Calculated properties

compound  space group  method  atomic volume [A^3/atom]
Zn6CuRuCa2  C2/m  r2SCAN meta-GGA  20
InRh8  I4/mmm  DFT (PBEsol)  14
YFrS2  R-3m  r2SCAN meta-GGA  30
Pd2PtFe2Mn  P-1  PET-OMat-S (machine-learned potential)  14
Sc5CoNi4  P4/mmm  MACE-MPA-0 (machine-learned potential)  16
Sn2Ge3S2Se3  Cm  DFT (PBEsol)  22
Sn3SiSeO7  C2  DFT (PBEsol)  14
Zn4SeSTe2  I-4  r2SCAN meta-GGA  24